DFT results

gaseous P(NMe2), name: (dimethylamido)phosphorus by r2SCAN-D4//ωB97X-D3(BJ) (remark: not checked against measurements) -> IE_v 6.85 eV, adiabatic ionisation energy 6.82 eV, electron affinity at the fixed neutral geometry 0.50 eV, EA (adiabatic) 0.68 eV, VDE of the anion 0.70 eV